compound, symmetry, system, functional, EA [eV]
AlIn4PSb4(100) surface, Imm2, 8.9 Å thick layer, DFT-PBEsol, 3.93
AcCsS2(11-20) surface, R3m, 6.6 Å thick layer, DFT-HSE06, 1.52